When orthorhombic CaAsF$_{10}$B in Pnma is calculated with HSE06 hybrid DFT, the calculated smallest direct gap is 7.94 eV and the calculated SOC-corrected band gap is 7.94 eV.